Q: What does GW (G0W0@LDA) give for ZnO (+1% uniaxial strain parallel to [0001])?
A: The calculated band gap is 2.16 eV.
When unstrained ZnO (P63mc) is measured, the band gap is 3.44 eV.

Task: estimate the PET-OMAD-S (machine-learned potential) result for rhombohedral Sc$_4$InN$_5$ [R-3m, rhombohedral] ((0001) plane strained biaxially by +0.75%).
Answer: mean atomic volume 11.6 Å^3/atom

Task: estimate the r²SCAN result for trigonal ZrCr$_2$MoN$_4$ [P3m1, trigonal] (remark: not the ground state).
Answer: E$_{form}$ -0.80 eV/atom

Task: estimate the PBE result for Ti2Pt2GeSi [R3m] (+1.6% biaxial strain in the (0001) plane).
Answer: ε$_{zz}$ (z normal to the (0001) plane) -1.158 %

Task: estimate the PBE result for Hf2SnSiO8 [I-4m2].
Answer: m$_h$* (harmonic average over directions) 3.711 m₀

Q: What does r²SCAN give for wurtzite AlN [P63mc] (-4.5% uniaxial strain along [11-20], other dimensions held) (remark: doubtful: it includes the strain energy of another functional's geometry)?
A: The E$_{strain}$ is 14.40 meV per atom.

Task: estimate the PBEsol result for δ′-Ti2N [I41/amd] (-0.75% biaxial strain in the (001) plane).
Answer: cell parameter a 4.077 Å, c-axis length 8.813 Å, density 4.976 g/cm³, nearest-neighbor distance averaged over all atoms 2.037 Å, minimum first-shell distance around Ti 2.037 Å and longest center-to-vertex distance in the Ti coordination polyhedron 2.045 Å
Experiment gives unstrained Ti2N (P42/mnm) a density of 4.913 g/cm³ (X-ray density). Experiment gives unstrained Ti2N (α, tetragonal, I41/amd) a = 4.14, c = 8.805 Å.

Task: estimate the mBJ+SOC result for hexagonal YSeH [P-6m2, hexagonal] ((0001) plane strained biaxially by +0.5%).
Answer: conduction-band effective mass 0.31 m₀

Q: What does PBE give for orthorhombic Ba$_2$NiGe$_3$ [Fddd, orthorhombic]?
A: The magnetization M is 0.00 μ_B/atom.

Task: estimate the PBE+D3(BJ) result for monoclinic Ga$_3$AlP$_2$As$_2$ [Cm, monoclinic] (-0.75% uniaxial strain parallel to [001]).
Answer: mean atomic volume 21.7 Å^3/atom

Q: What does PBE+D3(BJ) give for LiAuI4 [P21/c] (+1% biaxial strain in the (001) plane)?
A: The conduction-band effective mass is 0.73 m₀.

Q: What does PBE give for rhombohedral PdAg$_4$Cd$_2$In [R-3m, rhombohedral] (P = 4.5 GPa)?
A: The mean atomic volume is 18.0 Å^3/atom.

Q: What does MACE-MPA-0 (machine-learned potential) give for rhombohedral Cd$_3$BiO$_8$ [R-3m, rhombohedral]?
A: The VRH shear modulus G is 14.18 GPa, the VRH Young's modulus is 35.76 GPa, the single-crystal elastic constant C11 is 31.48 GPa, the single-crystal elastic constant C12 is 11.81 GPa, the single-crystal elastic constant C13 is 20.03 GPa and the single-crystal elastic constant C33 is 88.00 GPa.

Q: What does r²SCAN give for monoclinic Sn$_3$Si$_2$GeO$_{12}$ [P2, monoclinic]?
A: The mean atomic volume is 14.0 Å^3/atom.

Task: estimate the PBEsol result for Ge3Si [P3m1].
Answer: E$_{form}$ 0.02 eV/atom

Q: What does SevenNet-l3i5+D3(BJ) (machine-learned potential) give for trigonal Ga$_4$Se$_3$S [P3m1, trigonal] ((0001) plane strained biaxially by -3.6%, remaining dimensions unchanged)?
A: The lowest optical phonon frequency at Γ (imaginary shown as negative) is 18.60 cm⁻¹.

Task: estimate the PET-OMat-S (machine-learned potential) result for Cd3Mg3S5Se [Cm] (remark: without LO-TO splitting).
Answer: highest Γ-point phonon frequency 348 cm⁻¹

Q: What does PBE+U give for SrNi2Nb2O9 [Aea2]?
A: The maximum atom-resolved spin moment is 2.010 μ_B.

Q: What does PBEsol give for tetragonal IrCo$_2$NiPt$_4$ [P4/mmm, tetragonal]?
A: The near-Fermi-level density of states (DOS, window half-width ≈ 0.2 eV) is 1.569 states/eV per atom, the spin polarisation in the vicinity of the Fermi level is -48.01 % and the maximum atom-resolved spin moment is 1.666 μ_B.

Q: What does MACE-MPA-0 (machine-learned potential) give for orthorhombic RuTaO$_4$ [Cmmm, orthorhombic]?
A: The mean atomic volume is 11.6 Å^3/atom.

Q: What does PBE+rVV10L give for Si2CO6 [C2]?
A: The calculated smallest valence-to-conduction band gap at the same k-point is 6.352 eV.

Task: estimate the PBEsol+SOC result for CsNaCl2 (cesium sodium chloride) [R-3m] (ε_biax = +1.5% in the (0001) plane).
Answer: calculated band gap 4.38 eV

Q: What does MACE-MPA-0 (machine-learned potential) give for orthorhombic AuAg$_8$In$_2$Sb [Amm2, orthorhombic]?
A: The bulk modulus K is 70 GPa.

Task: estimate the rVV10 result for trigonal Ga$_2$NBr [P3m1, trigonal].
Answer: mean atomic volume 21.2 Å^3/atom